First-principles data

Compound, Space group, Theory, Average volume per atom [Å3/atom]
Hf2ZrTiN4, Pmm2, MACE-MPA-0 (machine-learned potential), 11
AlNbWC, No. 164, PBEsol, 14